At the GGA-PBE level, Ni2In-type dicobalt germanide shows a N(E) within ~0.2 eV of E_F of 1.024 states/eV per atom.

At the GGA-PBE level, Sn2Ag3Ni3 in R3m, rhombohedral shows a N(E) within ~0.2 eV of E_F of 0.551 states/eV per atom.

According to DFT-LDA, a sheet of TiWS2Se2 has a N(E) within ~0.2 eV of E_F of 0.566 states/eV per atom.

According to GGA-PBE, Ga2La in P6/mmm, hexagonal has a N(E) within ~0.2 eV of E_F of 0.534 states/eV per atom and an average v_F of 4.763 10⁵ m/s.

According to DFT-LDA, tetragonal PdBi2 (+2.4% equibiaxial strain in (001)) has a N(E) within ~0.2 eV of E_F of 0.392 states/eV per atom, an average v_F of 8.620 10⁵ m/s, an energy difference ΔE with respect to the unstrained lattice of 9.367 meV atom⁻¹ and an average of the two in-plane principal stresses (tension taken as positive) of 2.705 GPa.

According to RPBE, Ni3Pd2PtSi3 in Amm2, orthorhombic (under +3.38% shear between [010] and [001]) has a N(E) within ~0.2 eV of E_F of 0.251 states/eV per atom.

According to TPSS, Pt3ZrSi2Ge2 in Pm, monoclinic has a N(E) within ~0.2 eV of E_F of 0.490 states/eV per atom.

At the GGA-PBEsol level, NbTiSi2 in Immm, orthorhombic ((001) in-plane biaxial strain of +1%, no out-of-plane cell relaxation) shows a N(E) within ~0.2 eV of E_F of 0.484 states/eV per atom, an average v_F of 5.402 10⁵ m/s, an energy difference ΔE with respect to the unstrained lattice of 2.864 meV atom⁻¹ and an average of the two in-plane principal stresses (tension taken as positive) of 3.110 GPa.

According to DFT-LDA, AlCuAg2 in P3m1, trigonal (under 5 GPa pressure) has a N(E) within ~0.2 eV of E_F of 0.188 states/eV per atom.

According to SCAN, Mo2WAl in P2/m, monoclinic (+0.8% equibiaxial strain in (100)) has a N(E) within ~0.2 eV of E_F of 0.629 states/eV per atom and an average v_F of 4.429 10⁵ m/s.

At the WC level, FeMn in P4/mmm, tetragonal (+1.6% uniaxial deformation along [001]) (remark: doubtful) shows a N(E) within ~0.2 eV of E_F of 1.460 states/eV per atom and an average v_F of 3.296 10⁵ m/s.

According to rev-vdW-DF2, VMoTe4 in P-6m2, hexagonal has a N(E) within ~0.2 eV of E_F of 0.299 states/eV per atom, a DOS spin polarization near E_F of -25.27 % and a largest local spin magnetic moment μ_spin of 0.862 μB.

At the DFT-LDA level, NiCoFe2 in Pmmm, orthorhombic shows a N(E) within ~0.2 eV of E_F of 1.512 states/eV per atom, an average v_F of 2.164 10⁵ m/s, a DOS spin polarization near E_F of 12.08 % and a largest local spin magnetic moment μ_spin of 2.151 μB.

At the DFT-LDA level, HgSn4S2Te3 in I4mm (at 1 GPa) shows a N(E) within ~0.2 eV of E_F of 0.264 states/eV per atom.

According to PW91, elemental iron (Fe) in Fm-3m, cubic (remark: doubtful) has a N(E) within ~0.2 eV of E_F of 1.693 states/eV per atom, an average v_F of 3.619 10⁵ m/s, a G_VRH of 130.9 GPa, a polycrystalline Young's modulus (Hill) of 342.3 GPa, a single-crystal elastic constant C11 of 400.0 GPa and a single-crystal elastic constant C12 of 243.5 GPa. When Fe (Im-3m) is measured, the Young's modulus is 206 GPa (commercially pure). When Fe (bcc, Im-3m) is measured, the shear modulus is 81.6 GPa.

At the rSCAN level, Ta2AsP in Imm2 (-1% biaxial strain in the (001) plane) shows a N(E) within ~0.2 eV of E_F of 0.119 states/eV per atom, an energy difference ΔE with respect to the unstrained lattice of 4.125 meV atom⁻¹ and an average of the two in-plane principal stresses (tension taken as positive) of -3.910 GPa.

At the DFT-LDA level, CoFe3S2Se2 in Pm, monoclinic shows a N(E) within ~0.2 eV of E_F of 0.784 states/eV per atom.

At the optB88-vdW level, ReMoS4 in Cm, monoclinic (+1% equibiaxial strain in (100)) shows a N(E) within ~0.2 eV of E_F of 0.478 states/eV per atom.

At the vdW-DF-cx level, AlNaSi in P4/nmm, tetragonal shows a N(E) within ~0.2 eV of E_F of 0.135 states/eV per atom.

At the optB88-vdW level, B1 zirconium(IV) carbide shows a N(E) within ~0.2 eV of E_F of 0.152 states/eV per atom and an average v_F of 5.578 10⁵ m/s.

According to GGA-PBE, Ti3WSi4 in Pmm2, orthorhombic has a N(E) within ~0.2 eV of E_F of 0.503 states/eV per atom.

According to MS2, Ti2ZrN3 in I4/mmm, tetragonal has a N(E) within ~0.2 eV of E_F of 0.366 states/eV per atom.

According to r²SCAN, In2NAs in R3m, rhombohedral (-2% equibiaxial strain in (0001)) has a N(E) within ~0.2 eV of E_F of 0.165 states/eV per atom, an average v_F of 4.153 10⁵ m/s, an energy difference ΔE with respect to the unstrained lattice of 7.631 meV atom⁻¹ and an average of the two in-plane principal stresses (tension taken as positive) of -3.001 GPa.

At the rVV10 level, TiNbN2 in P4/mmm shows a N(E) within ~0.2 eV of E_F of 0.500 states/eV per atom and an average v_F of 7.371 10⁵ m/s.

At the optB88-vdW level, Ta2NbTi2C5 in R3m, rhombohedral (under 1.5 GPa pressure) shows a N(E) within ~0.2 eV of E_F of 0.305 states/eV per atom.

At the TPSS level, molybdenum (Mo) in Im-3m, cubic (under 10 GPa pressure) shows a N(E) within ~0.2 eV of E_F of 0.607 states/eV per atom and an average v_F of 8.228 10⁵ m/s.

At the r²SCAN+rVV10 level, ReSSe in P6_3mc, hexagonal shows a N(E) within ~0.2 eV of E_F of 0.697 states/eV per atom.

At the GGA-PBEsol level, HfNb5 in P2/m shows a N(E) within ~0.2 eV of E_F of 1.435 states/eV per atom.

At the GGA-PBEsol level, Ni2CoFe3 in Pmmm, orthorhombic (under 2.5 GPa pressure) shows a N(E) within ~0.2 eV of E_F of 0.895 states/eV per atom, a DOS spin polarization near E_F of -56.39 % and a largest local spin magnetic moment μ_spin of 2.608 μB.

According to r²SCAN, an atomically thin sheet of NbSeTe (biaxial strain ε_∥ = +2%) has a N(E) within ~0.2 eV of E_F of 0.979 states/eV per atom, an energy difference ΔE with respect to the unstrained lattice of 9.830 meV atom⁻¹ and an average in-plane stress σ_2D (+ tensile, − compressive) of 1.988 N/m.

At the GGA-PBEsol level, Pt3Fe5 in Im-3m, cubic shows a N(E) within ~0.2 eV of E_F of 1.318 states/eV per atom, a DOS spin polarization near E_F of -78.27 % and a largest local spin magnetic moment μ_spin of 2.905 μB.

At the LDA+SOC level, CdSrSi3 in I4mm, tetragonal shows a N(E) within ~0.2 eV of E_F of 0.320 states/eV per atom.